Simulation summary

crystal  space group  system  method  result  observed
TaAsO5  P4/nmm, #129  -  PBEsol  lowest optical phonon at the zone centre (negative if imaginary) -62.75 cm⁻¹; mean electronic relative permittivity 4.413; long-wavelength refractive index (mean over directions) 2.101; birefringence (extraordinary less ordinary index) 0.063  -
Ta4Zr2C3  P3m1  -  PET-OMAD-S (machine-learned potential)  lowest optical phonon at the zone centre (negative if imaginary) 38.98 cm⁻¹  -
CaAl2S4 (calcium thioaluminate)  P-42m, #111  -  PBEsol+D3(BJ)  lowest optical phonon at the zone centre (negative if imaginary) 83.60 cm⁻¹  -
NiSi2 (nickel disilicide)  Fm-3m, #225  (110) in-plane biaxial strain of -2.25%  CHGNet 0.3.0 (machine-learned potential)  lowest optical phonon at the zone centre (negative if imaginary) -88.76 cm⁻¹  -
ordered ZnSe0.5Te0.5  Pmn21, #31  -  PET-OMAD-S (machine-learned potential)  lowest optical phonon at the zone centre (negative if imaginary) 47.40 cm⁻¹; mean lattice thermal conductivity at 300 K 9.685 W/(m K); mean lattice thermal conductivity at 300 K with a single isotope of each element 10.00 W/(m K)  -
CuAu I  -  [100] axis strained uniaxially by -1%  HSE06  lowest optical phonon at the zone centre (negative if imaginary) 126.7 cm⁻¹  -
TaRuO4  I41md, #109  -  HSE06  lowest optical phonon at the zone centre (negative if imaginary) 123.7 cm⁻¹  -
Pb2AuNi  P-3m1, #164  (10-10) in-plane biaxial strain of -3.6%  PBEsol  lowest optical phonon at the zone centre (negative if imaginary) 71.45 cm⁻¹  -
MnAl (manganese aluminum)  P4/mmm, #123  at 10 GPa  rVV10  lowest optical phonon at the zone centre (negative if imaginary) 363.0 cm⁻¹  -
Ga2Zn2YSr  P-3m1, #164  -  PBEsol  lowest optical phonon at the zone centre (negative if imaginary) 83.94 cm⁻¹  -
AlGaNbTi  Pmmm, #47  (100) in-plane biaxial strain of -1%  PBEsol  lowest optical phonon at the zone centre (negative if imaginary) 166.4 cm⁻¹  -
SbAsN6  R3  +1.5% uniaxial strain along [11-20]  r2SCAN  lowest optical phonon at the zone centre (negative if imaginary) 129.0 cm⁻¹  -
ordered InP0.8Sb0.2  I-4m2, #119  (001) in-plane biaxial strain of -2%  GFN1-xTB (tight binding)  lowest optical phonon at the zone centre (negative if imaginary) -25.62 cm⁻¹  -
Hf3ScTi4Sb4  I4mm  -  MACE-MPA-0 (machine-learned potential)  lowest optical phonon at the zone centre (negative if imaginary) 45.05 cm⁻¹  -
LiTaIrIn  F-43m  -  PET-OMat-S (machine-learned potential)  lowest optical phonon at the zone centre (negative if imaginary) 143.8 cm⁻¹; mean lattice thermal conductivity at 300 K 10.65 W/(m K); mean lattice thermal conductivity at 300 K with a single isotope of each element 10.71 W/(m K)  -
SnNiBaGe2  I4mm, #107  -  HSE06  lowest optical phonon at the zone centre (negative if imaginary) 88.21 cm⁻¹  -
B3N2P  C222, #21  -  PET-MAD-S 1.6 (machine-learned potential)  lowest optical phonon at the zone centre (negative if imaginary) 357.0 cm⁻¹; mean lattice thermal conductivity at 300 K 58.01 W/(m K); mean lattice thermal conductivity at 300 K with a single isotope of each element 60.28 W/(m K)  -
BaSrSn  F-43m  -  PET-MAD-S 1.6+D3(BJ) (machine-learned potential)  lowest optical phonon at the zone centre (negative if imaginary) 94.22 cm⁻¹  -
Al4InAs2Sb3  Cm, #8  -  r2SCAN  lowest optical phonon at the zone centre (negative if imaginary) 45.47 cm⁻¹  -
Ga3CdRh2  Fmmm, #69  -  PBEsol  lowest optical phonon at the zone centre (negative if imaginary) 24.35 cm⁻¹  -
open-framework Si (Si24)  Cmcm  -0.8% uniaxial strain along [010]  HSE06  lowest optical phonon at the zone centre (negative if imaginary) 60.64 cm⁻¹  -
ZrTa5C3  P3m1, #156  -  MACE-MPA-0 (machine-learned potential)  lowest optical phonon at the zone centre (negative if imaginary) 39.29 cm⁻¹  -
PdPt5  Cmmm, #65  +3% shear deformation between [001] and [100]  EAM (force field)  lowest optical phonon at the zone centre (negative if imaginary) 84.27 cm⁻¹  -
rock-salt NaCl  Fm-3m  +2.4% biaxial strain in the (110) plane, other dimensions held  PBEsol  lowest optical phonon at the zone centre (negative if imaginary) 135.6 cm⁻¹; mean electronic relative permittivity 2.527; long-wavelength refractive index (mean over directions) 1.590  unstrained NaCl (Fm-3m): electronic permittivity = 2.32; unstrained NaCl (rocksalt, Fm-3m): refractive index = 1.544 (white light)
Zn3Au2Pt  P4/mmm, #123  -  PBEsol  lowest optical phonon at the zone centre (negative if imaginary) 49.37 cm⁻¹  -
white tin (tin)  -  -  PBEsol  lowest optical phonon at the zone centre (negative if imaginary) 42.46 cm⁻¹  -
W3Ta  Immm, #71  -  rev-vdW-DF2  lowest optical phonon at the zone centre (negative if imaginary) 145.2 cm⁻¹  -
AlIn3PAs3  R3m, #160  under uniaxial strain of +3% in the [1-100] direction, other dimensions fixed  MACE-MPA-0 (machine-learned potential)  lowest optical phonon at the zone centre (negative if imaginary) 38.35 cm⁻¹  -
MoTaSiC3  P3m1, #156  -  PET-OMat-S (machine-learned potential)  lowest optical phonon at the zone centre (negative if imaginary) 68.58 cm⁻¹  -
Sn4SrSe5  Immm, #71  [010] axis strained uniaxially by -1%  PET-OMAD-S (machine-learned potential)  lowest optical phonon at the zone centre (negative if imaginary) 29.49 cm⁻¹  -
ZnAuYLa  F-43m, #216  -  SOGGA  lowest optical phonon at the zone centre (negative if imaginary) 61.69 cm⁻¹  -
VGa  Cmcm  +0.75% biaxial strain in the (001) plane  PBEsol  lowest optical phonon at the zone centre (negative if imaginary) 22.60 cm⁻¹  -